DFT results

Crystal & Symmetry & System & Functional & Work function [eV] \\
\hline
(11-20) ZrRhGa surface & P-62m & Ga-terminated, with 2 Zr beneath & r2SCAN meta-GGA & 3.9 \\
(100) U4Tc7Si6 surface & Im-3m & U4Tc2-terminated, with Si beneath & r2SCAN meta-GGA & 3.4 \\
(001) CaBe2Ge2-type UCo2P2 surface & - & terminated by a half layer of P, with Co beneath & r2SCAN meta-GGA & 5.4 \\
(211) cubic SrVO3 surface & - & terminated by a half layer of O, with SrVO beneath & r2SCAN meta-GGA & 3.9 \\
(110) RuRhZnSn surface & F-43m & RuRhZnSn-terminated, with RuRhZnSn beneath & r2SCAN meta-GGA & 4.7 \\
LaCoGe3 & I4mm & (001) surface, ending in Co over 2 Ge & r2SCAN meta-GGA & 4.4 \\
(101) tetragonal spinel CuMn2O4 surface & - & Mn-terminated, with Cu beneath & r2SCAN meta-GGA & 3.4 \\
(101) SrPdGe3 surface & I4mm & Sr-terminated, with Ge beneath & r2SCAN meta-GGA & 2.4 \\
(010) BaLaSi2 surface & Cmcm & Ba-terminated, with 2 Si beneath & r2SCAN meta-GGA & 2.1 \\
(001) TiP2 surface & Pnma & terminated by a half layer of P, with P beneath & r2SCAN meta-GGA & 5.1 \\
YCo2RhSi2 & Imma & (110) surface, ending in Si over Rh & r2SCAN meta-GGA & 4.8 \\
Ca4AuSn3 & P4/mmm & (100) surface, ending in AuSn (out of AuSn3) over 3 Ca (out of 4 Ca) and AuSn3 & r2SCAN meta-GGA & 3.9 \\
(101) CaAu5Zn surface & I-4m2 & Zn-terminated, with 2 Au beneath & r2SCAN meta-GGA & 4.5 \\
(211) PdPb2 surface & I4/mcm & Pd-terminated, with Pb beneath & r2SCAN meta-GGA & 4.0 \\
(001) MgHfPt6 surface & P4/mmm & MgPt-terminated, with 2 Pt beneath & r2SCAN meta-GGA & 4.5 \\
(100) B2 ScMg surface & - & Sc-terminated, with Mg beneath & r2SCAN meta-GGA & 3.1 \\
(0001) Ti5Si3B surface & P63/mcm & Ti3Si3-terminated, with Ti2B beneath & r2SCAN meta-GGA & 4.4 \\
MgRh2SnO6 & R3 & (0001) surface, ending in Sn over 3 O & r2SCAN meta-GGA & 4.8 \\
(10-11) C14 WBe2 surface & - & W-terminated, with 2 Be beneath & r2SCAN meta-GGA & 4.0 \\
(11-21) ScFeGe surface & P-62m & terminated by 2 Ge, with 2 Sc beneath & r2SCAN meta-GGA & 4.3 \\
(20-1) Sc8C2N3 surface & C2/m & Sc4C2N-terminated, with Sc4N2 beneath & r2SCAN meta-GGA & 3.0 \\
Cr3Co & Pm-3n & (111) surface, ending in 3 Cr over Co & r2SCAN meta-GGA & 3.9 \\
(10-10) Nb5N6 surface & P63/mcm & Nb2N2-terminated, with Nb2N2 beneath & r2SCAN meta-GGA & 3.5 \\
(101) Sr3CaIr2O9 surface & P21/c & terminated by SrO0.5 (out of Sr3O), with a half layer of O and 3 O beneath & r2SCAN meta-GGA & 3.2 \\